Within r²SCAN, Au3 Cu12 Ga1 (P4/mmm, No. 123) is found to have an unscreened Drude plasma frequency ħω_p of 7.72 eV, a smallest principal value of unscreened ħω_p of 7.63 eV, a negative of the ratio of the real to the imaginary part of the permittivity at 633 nm of 1.5, an α<sub>s</sub> (opaque sample) of 21 %, a luminous transmittance of a 10 nm thick film of 40 % and a bandwidth of hyperbolic dispersion of 0.00 eV.